pyridine adsorbed on bare TaC(100), coverage 0.78 per nm², intact; r2SCAN+rVV10; closest bonding distance of adsorbate N to surface Ta 2.33 Å; largest Δd(C-N) on adsorption 0.013 Å